Computed values

Q: What does DFT-r2SCAN give for La₅Sn₃I [#193]?
A: The ε_1 at 633 nm is 7.2 and the ε_2 at 633 nm is 15.

Task: estimate the DFT-r2SCAN result for MgRh₂Zn₂ [#127].
Answer: ε″ (interband, 3 eV) 9.2 and ε″ (interband, 5 eV) 8.2

Task: estimate the DFT-r2SCAN result for ScHf₇Zr₂ [#65].
Answer: 450 nm reflectance 51 %, 550 nm reflectance 55 %, 633 nm reflectance 55 % and 650 nm reflectance 56 %

Task: estimate the DFT-r2SCAN result for Ta5WMn4 [P4/mmm].
Answer: ε_1 at 633 nm 12 and ε_2 at 633 nm 34